Calculated properties

rev-vdW-DF2 run on CH2CHCHC adsorbed on the Si-terminated (10-11) surface of hexagonal MoSi2 finished: d(C_ads–Si_surf), shortest = 1.91 angstrom, d(C_ads–Mo_surf), shortest = 2.57 angstrom, maximum C-C bond length within the adsorbate = 1.49 angstrom, maximum C–H bond distance in the adsorbate = 1.11 angstrom
rev-vdW-DF2 run on CH3N(CH3)CH2CN(CH2)CH3 adsorbed on Si-terminated NiSi2(111) finished: d(C_ads–Si_surf), shortest = 1.91 angstrom, d(C_ads–Ni_surf), shortest = 2.08 angstrom, d(N_ads–Si_surf), shortest = 2.01 angstrom, maximum C–N bond distance in the adsorbate = 1.52 angstrom, C-C bond length of the adsorbed species = 1.52 angstrom
rev-vdW-DF2 run on adsorbed C2H4 on the Si-terminated (011) facet of PtSi (axes chosen so that b < a < c) finished: d(C_ads–Si_surf), shortest = 1.94 angstrom, C–H bond length in the adsorbate = 1.10 angstrom, C-C bond length of the adsorbed species = 1.56 angstrom
rev-vdW-DF2 run on CH3CH2CHC adsorbed on Co/Si-terminated CoSi(100) finished: d(C_ads–Si_surf), shortest = 1.81 angstrom, d(C_ads–Co_surf), shortest = 1.95 angstrom, maximum C-C bond length within the adsorbate = 1.53 angstrom
rev-vdW-DF2 run on CH3NCH2CH on the Ni/Si-terminated (111) surface of NiSi finished: d(C_ads–Si_surf), shortest = 1.93 angstrom, d(N_ads–Si_surf), shortest = 1.73 angstrom, C-C bond length of the adsorbed species = 1.53 angstrom, C–N bond length in the adsorbate = 1.46 angstrom
rev-vdW-DF2 run on Rh(acac)3 adsorbed on Si-terminated MnP-type RhSi(011) (axes b < a < c), acac: acetylacetonate finished: d(C_ads–Si_surf), shortest = 2.05 angstrom, d(C_ads–Rh_surf), shortest = 2.23 angstrom, d(O_ads–Si_surf), shortest = 1.76 angstrom, maximum C-C bond length within the adsorbate = 1.52 angstrom, maximum Rh–O bond distance in the adsorbate = 2.05 angstrom, maximum C–O bond distance in the adsorbate = 1.46 angstrom
rev-vdW-DF2 run on CH2CH adsorbed on Si-terminated TiSi(210) (axes b < c < a) finished: d(C_ads–Si_surf), shortest = 1.89 angstrom, d(C_ads–Ti_surf), shortest = 2.28 angstrom, d(H_ads–Ti_surf), shortest = 2.04 angstrom, maximum C–H bond distance in the adsorbate = 1.14 angstrom, C-C bond length of the adsorbed species = 1.42 angstrom
rev-vdW-DF2 run on CHNH2 adsorbed on Si/Ti-terminated C54-TiSi2(131) (axes a < b < c) finished: d(C_ads–Si_surf), shortest = 1.86 angstrom, d(C_ads–Ti_surf), shortest = 2.22 angstrom, d(N_ads–Ti_surf), shortest = 2.17 angstrom, C–H bond length in the adsorbate = 1.12 angstrom, C–N bond length in the adsorbate = 1.46 angstrom, N–H bond length in the adsorbate = 1.02 angstrom
rev-vdW-DF2 run on cyclo[CH2CH2CH2CHCH](ads) on CoSi2(111), Si-terminated finished: d(C_ads–Si_surf), shortest = 1.98 angstrom, maximum C-C bond length within the adsorbate = 1.60 angstrom
rev-vdW-DF2 run on C2H2 adsorbed on Sc/Si-terminated ScSi(010) (axes c < a < b) (remark: the program warned about an electronic state) finished: d(C_ads–Si_surf), shortest = 1.93 angstrom, d(C_ads–Sc_surf), shortest = 2.36 angstrom, C–H bond length in the adsorbate = 1.10 angstrom, C-C bond length of the adsorbed species = 1.45 angstrom
rev-vdW-DF2 run on CH3CHC adsorbed on Si-terminated ZrSi2(021) (axes c < a < b) finished: d(C_ads–Si_surf), shortest = 1.85 angstrom, d(C_ads–Zr_surf), shortest = 2.32 angstrom, maximum C-C bond length within the adsorbate = 1.50 angstrom, C–H bond length in the adsorbate = 1.10 angstrom
rev-vdW-DF2 run on W(CH2)(CH3)5 adsorbed on Si-terminated tetragonal WSi2(112) (remark: some starts fell apart, so it may be short-lived) finished: d(C_ads–Si_surf), shortest = 1.89 angstrom, maximum W–C bond distance in the adsorbate = 2.19 angstrom
rev-vdW-DF2 run on CH3CH2CH2 on Si-terminated Mo3Si(110) finished: d(C_ads–Si_surf), shortest = 1.93 angstrom, maximum C-C bond length within the adsorbate = 1.53 angstrom
rev-vdW-DF2 run on CH3CH2CH2 adsorption on Ni-terminated δ-Ni2Si(100), axes ordered b < a < c finished: d(C_ads–Si_surf), shortest = 1.98 angstrom, d(C_ads–Ni_surf), shortest = 2.24 angstrom, d(H_ads–Ni_surf), shortest = 1.77 angstrom, C–H bond length in the adsorbate = 1.16 angstrom, C-C bond length of the adsorbed species = 1.53 angstrom
rev-vdW-DF2 run on CHCHCH on Si-terminated TaSi2(10-12) finished: d(C_ads–Si_surf), shortest = 1.83 angstrom, d(C_ads–Ta_surf), shortest = 2.40 angstrom, C–H bond length in the adsorbate = 1.10 angstrom, maximum C-C bond length within the adsorbate = 1.42 angstrom
rev-vdW-DF2 run on CH3CH2CH2C on Si-terminated NbSi2(10-12) finished: d(C_ads–Si_surf), shortest = 1.84 angstrom, d(C_ads–Nb_surf), shortest = 2.31 angstrom, maximum C-C bond length within the adsorbate = 1.53 angstrom
r2SCAN+rVV10 run on CF3/Si(100)-p(2×2), clean surface with buckled dimers, molecularly adsorbed at 0.85 per nm² (remark: at best metastable, as a reacted form is lower in r2SCAN+rVV10) finished: length of the shortest adsorbate-to-surface C-Si bond = 1.94 angstrom, largest-magnitude change in C-F bond length on adsorption (signed) = 0.042 angstrom
rev-vdW-DF2 run on CH2C adsorbed on the Si-terminated HfSi(210) surface (b < c < a) finished: d(C_ads–Si_surf), shortest = 1.90 angstrom, d(C_ads–Hf_surf), shortest = 2.21 angstrom, C-C bond length of the adsorbed species = 1.38 angstrom, C–H bond length in the adsorbate = 1.10 angstrom
rev-vdW-DF2 run on CHC on Si-terminated Mo5Si3(110) finished: d(C_ads–Si_surf), shortest = 1.82 angstrom, d(C_ads–Mo_surf), shortest = 2.25 angstrom, C-C bond length of the adsorbed species = 1.32 angstrom, C–H bond length in the adsorbate = 1.09 angstrom